Calculated properties

We ran HSE on BeCd2SeTe2 (space group Imm2) and found that its computed electronic band gap is 1.7 eV.
When the GaBNP(11-20) surface (space group No. 156) (4.8 Å film) is calculated with HSE, the computed electronic band gap is 2.1 eV.
We ran HSE on the MoMg$_{3}$N$_{3}$(001) surface (space group No. 63) (4.4 Å film) and found that its computed electronic band gap is 0.6 eV.
When the Ga$_{2}$In$_{2}$N$_{3}$As(11-20) surface (space group No. 160) (3.5 Å film) is calculated with HSE, the computed electronic band gap is 2.6 eV.
When the Ni$_{5}$ZrSc$_{4}$(101) surface (space group No. 123) (12.2 Å film) is calculated with HSE, the computed electronic band gap is 0.0 eV.
When the LiN$_{3}$(11-20) surface (space group No. 166) (6.5 Å film) is calculated with HSE, the computed electronic band gap is 5.5 eV.
When TiCuAl (space group P-6m2) is calculated with DFT-LDA, the computed electronic band gap is 0.0 eV.
When CuNiSr$_{2}$ (space group No. 160) is calculated with r²SCAN+rVV10, the computed electronic band gap is 0.0 eV.